formula; space group; method; volume [Å³ per atom]
tetragonal ordered Ta₀.₅Nb₀.₅Au₄; P4/m; PBEsol; 17
Pd2Ge; P63/mmc; PET-OMat-S (machine-learned potential); 15